First-principles data

1. In2Te3 (diindium tritelluride) in Imm2, electrons: HSE06 + SOC 900 K Seebeck coefficient when doped to 1e+18 carriers per cubic centimeter -492 uV/K, 900 K Seebeck coefficient when doped to 1e+19 carriers per cubic centimeter -328 uV/K, 900 K Seebeck coefficient when doped to 1e+20 carriers per cubic centimeter -213 uV/K, 900 K Seebeck coefficient when doped to 1e+21 carriers per cubic centimeter -103 uV/K
2. AgNbO3 in Cmcm, electrons: HSE06 + SOC 900 K Seebeck coefficient when doped to 1e+18 carriers per cubic centimeter -706 uV/K, 900 K Seebeck coefficient when doped to 1e+19 carriers per cubic centimeter -508 uV/K, 900 K Seebeck coefficient when doped to 1e+20 carriers per cubic centimeter -315 uV/K, 900 K Seebeck coefficient when doped to 1e+21 carriers per cubic centimeter -142 uV/K